First-principles data

F substituting for N near the Si3N4/GaN interfaces on both polar faces, distance from interface 1 1.2 Å, within GaN, (0001) Ga-face in contact with Si3N4 by DFT-r2SCAN (remark: one site in one model; a metastable level in HSE06; the same calculation in HSE06 missed its lab check) → Et − Ev (+2/+1), GaN 2.33 eV, Et − Ev (+1/0), GaN 1.74 eV
V_Ga near the interface of SiO2 with the (1-100) face of GaN, in the GaN, 0.6 Å away from interface 2, site bonded to 3 nitrogen and 1 oxygen atoms by DFT-HSE06 (remark: one site in one model; includes a wider rearrangement of the stack; not converged with the cell's size; this method missed its lab check) → Et − Ev (0/-3), GaN 3.01 eV, depth of the (0/-3) level below the GaN conduction band minimum 0.20 eV, E(0/-3) − EV, with EV of amorphous SiO2 4.28 eV, energy from the 0/-3 transition level up to the amorphous SiO2 CBM 3.19 eV